Computed values

| Crystal | Symmetry | Case | Functional | Remark | Result |
|---|---|---|---|---|---|
| SrCaCuN | Cmcm | - | SevenNet-l3i5 (machine-learned potential) | - | bulk modulus B 42 GPa |
| tetragonal Ti2NiZn5 | I4/mmm | +0.5% biaxial strain in the (110) plane | HSE06 | - | average volume per atom 14.3 A^3/atom |
| trigonal SnPdTe3Se | P3m1 | -0.75% biaxial strain in the (0001) plane | r2SCAN | - | lattice parameter a 4.051 Å; cell parameter along the c axis 11.38 Å; ρ_calc 7.049 g/cm^3; avg. NN distance rNN 2.796 Å; shortest Te–neighbor distance in the first coordination shell 2.683 Å; distance from Te to its farthest first-shell neighbor 3.548 Å |
| rhombohedral Pd3Cu2In2 | R-3m | +0.5% biaxial strain in the (0001) plane | r2SCAN | - | out-of-plane strain normal to (0001) -0.241 % |
| tetragonal LiNbIrAl | P-42m | +1.6% biaxial strain in the (100) plane | HSEsol | - | average volume per atom 14.6 A^3/atom |
| rhombohedral Na2Hg2CaBi2 | R-3m | +2% biaxial strain in the (0001) plane, other dimensions held | r2SCAN+SOC | - | computed band-gap energy 0.00 eV |
| hexagonal LuZnGe | P63/mmc | on the lattice of LaZnGe | SevenNet-l3i5 (machine-learned potential) | - | G_VRH 11.78 GPa; VRH-averaged elastic modulus E 32.21 GPa; elastic stiffness constant C11 72.95 GPa; elastic stiffness constant C12 38.27 GPa; elastic stiffness constant C13 22.07 GPa; elastic stiffness constant C33 60.53 GPa |
| trigonal Hf2CoCu3Al2 | P3m1 | - | PBEsol | without LO-TO splitting | highest Γ-point phonon frequency 351 cm-1 |
| Co6Ni2AgAl6 | Fmmm | - | r2SCAN | - | net magnetization 0.58 μB per atom |
| monoclinic C28H22O2S4 | P21/c | at 3 GPa | rVV10 | - | computed minimum vertical band gap 1.204 eV |
| tetragonal Cs2RbFeF6 | I4/m | spins alternating (110) planes | HSE06 | - | net magnetization 0.00 μB per atom |
| SbNS2Cl6 | Immm | - | rev-vdW-DF2 | - | reciprocal of the direction-averaged inverse hole effective mass 1.276 m0 |
| tetragonal Cs2RuCl2Br4 | I4/mmm | - | SevenNet-0 (machine-learned potential) | doubtful: it relaxed to a cell whose proportions differ from the given one's by over 8%; without LO-TO splitting | highest Γ-point phonon frequency 261 cm-1 |
| monoclinic C14H20AgF12N2O2 | P2/c | - | SevenNet-l3i5+D3(BJ) (machine-learned potential) | without LO-TO splitting | highest Γ-point phonon frequency 3414 cm-1 |
| tetragonal VAu6Ni | P4/mmm | - | PBEsol | - | density of states within about 0.4 eV of the Fermi energy 0.984 states/eV per atom; highest spin moment of any atom 2.288 μ_B |
| VPdN2 | I-42d | - | r2SCAN | - | average volume per atom 11.9 A^3/atom |